Computed values

Q: What does LAK on r²SCAN geometries give for an H on metal at interstitial H (charge -1) in a-InGaZnO (In:Ga:Zn = 3:2:1) (remark: such values missed their lab check, which had only other elements; a learned potential made the glass; some sites aren't minima in HSE06; some sites include a lasting rearrangement of the glass; most sites probably have a lower form)?
A: The mean absolute value of C_Q(H-2) over the 4 sites bonded to 1 In plus 1 Ga is 0.066 MHz and the mean absolute value of C_Q(H-2) over the 7 sites bonded to 1 In plus 1 Zn is 0.064 MHz.